Computed values

Formula; Space group; Case; Method; Remark; Result
CuHf2Bi3; P-4m2; As substituting for Bi (8-fold site), 1 in 12; r²SCAN; -; density of electronic states g(E) within roughly 0.4 eV on either side of the Fermi level 0.527 states/eV per atom
Zr2ScMgC; P4/mmm; N at the C position, 1 of 6 replaced; r²SCAN; -; density of electronic states g(E) within roughly 0.4 eV on either side of the Fermi level 0.549 states/eV per atom
InZn3Pt4Sr2; P-4m2; Ga at the In position, 1 of 4 replaced; GGA-PBEsol; -; density of electronic states g(E) within roughly 0.4 eV on either side of the Fermi level 0.351 states/eV per atom
Al3Au7La2; P2/m; Ga at the Al position (next to 2 Al and 6 Au), 1 of 6 replaced; HSE; -; density of electronic states g(E) within roughly 0.4 eV on either side of the Fermi level 0.374 states/eV per atom
Nb3Ta2C2N3; P3m1; Se at the C position (next to 6 Ta), 1 of 8 replaced; mBEEF; -; density of electronic states g(E) within roughly 0.4 eV on either side of the Fermi level 0.390 states/eV per atom
RuLaSi2; P2_1/m; -; r2SCAN+SOC; -; density of electronic states g(E) within roughly 0.4 eV on either side of the Fermi level 0.395 states/eV per atom
Sr3Pd2Al9; Immm; -; OFR2; -; density of electronic states g(E) within roughly 0.4 eV on either side of the Fermi level 0.396 states/eV per atom
FeB-type titanium monosilicide; Pnma; Ag at the Ti position, 1 of 16 replaced; r2SCAN+SOC; -; density of electronic states g(E) within roughly 0.4 eV on either side of the Fermi level 0.431 states/eV per atom
In4Au8Bi3Sb; Fmm2; -; GGA-PBEsol; -; "density of electronic states g(E) within roughly 0.4 eV on either side of the Fermi level 0.389 states/eV per atom; ΔE_mix vs. Pmma InAu2Bi and Pmma InAu2Sb -1.442 meV per atom"
LaZnC; C2/m; Ni substituting for Zn, 1 in 8; r²SCAN; -; density of electronic states g(E) within roughly 0.4 eV on either side of the Fermi level 0.671 states/eV per atom
Co4Ru2WNb; P4mm; -; GGA-PBEsol; -; density of electronic states g(E) within roughly 0.4 eV on either side of the Fermi level 0.932 states/eV per atom
Sc2Co12P7; P-6; neutral Co-on-Sc antisite (12-fold site), 42-atom cell; v2-sregTM; doubtful: the average over energy may be far from the value at the Fermi level itself, and can even change the other way; "density of electronic states g(E) within roughly 0.4 eV on either side of the Fermi level 0.589 states/eV per atom; spin polarization around the Fermi energy -5.19 %"
Sc6Y2O; Fm-3m; -; HSE; -; density of electronic states g(E) within roughly 0.4 eV on either side of the Fermi level 1.202 states/eV per atom
Ta2Se; P4/nmm; Ge substituting for Ta (13-fold site), 1 in 16; vdW-DF2; -; density of electronic states g(E) within roughly 0.4 eV on either side of the Fermi level 0.547 states/eV per atom
TiNb3Hf3C7; Cm; neutral C-site vacancy (site 5 of 7), 42-atom supercell; GGA-PBEsol; -; density of electronic states g(E) within roughly 0.4 eV on either side of the Fermi level 0.272 states/eV per atom
GaIn2Mg7; P3m1; neutral Mg-site vacancy (next to 4 In and 6 Mg), 70-atom supercell; r²SCAN; -; density of electronic states g(E) within roughly 0.4 eV on either side of the Fermi level 0.346 states/eV per atom
RhIr; Pmmn; neutral antisite Ir on the Rh sublattice, 32-atom supercell; HSE12s; -; density of electronic states g(E) within roughly 0.4 eV on either side of the Fermi level 0.806 states/eV per atom
Tl3Sr5; Fmmm; -; HSE; -; density of electronic states g(E) within roughly 0.4 eV on either side of the Fermi level 0.859 states/eV per atom
Al3Co; Cmcm; neutral B in an interstitial position, 24-atom supercell; GGA-PBEsol; -; density of electronic states g(E) within roughly 0.4 eV on either side of the Fermi level 0.368 states/eV per atom
Ga3InAu4Sr2; P-4m2; neutral Au-site vacancy (site 1 of 3), 30-atom supercell; HSE; -; density of electronic states g(E) within roughly 0.4 eV on either side of the Fermi level 0.391 states/eV per atom
TiNi4Si3; Cmm2; -; r²SCAN; -; density of electronic states g(E) within roughly 0.4 eV on either side of the Fermi level 0.451 states/eV per atom
Pd3BaGe; Imma; As at the Ge position, 1 of 6 replaced; GGA-PBEsol; -; density of electronic states g(E) within roughly 0.4 eV on either side of the Fermi level 0.411 states/eV per atom
La8P4Se3; C2/m; -; BEEF-vdW; -; density of electronic states g(E) within roughly 0.4 eV on either side of the Fermi level 0.648 states/eV per atom
ZrTiAu6; C2/m; -; HSE; -; density of electronic states g(E) within roughly 0.4 eV on either side of the Fermi level 0.495 states/eV per atom